Calculated properties

According to r²SCAN with HSE06 band edges, a magnesium-for-gallium substitution (MgGa) in orthorhombic Ca5Ga6O14 (space group Cmc2_1) (Wyck. 8b, frac. coords. 0.24 0.1 0.27) has a (0/-) charge transition level above the VBM of 1.51 eV and a (0/-) charge transition level below the CBM of 3.39 eV.
At the r²SCAN+rVV10 with HSE06 band edges level, a strontium-for-silver substitution (SrAg) in monoclinic AgInTe3Zn (space group Cm) shows a (+/0) charge transition level above the VBM of 1.01 eV and a (+/0) charge transition level below the CBM of 0.01 eV.